Simulation summary

formula	symmetry	case	method	result
WF₃ (tungsten trifluoride)	C2/m, No. 12	+2.4% biaxial (001) strain at constant perpendicular cell length	r2SCAN+rVV10	avg. NN distance r_NN 2.065 Å; shortest center-to-vertex distance in the W coordination polyhedron 2.064 Å; longest center-to-vertex distance in the W coordination polyhedron 2.067 Å
Li₃Tl	Fm-3m, No. 225	+0.5% biaxial strain parallel to (111)	PET-OMAD-S (machine-learned potential)	ΔE vs. the undeformed cell 0.159 meV/atom; average in-plane normal stress (+ tensile, − compressive) 0.296 GPa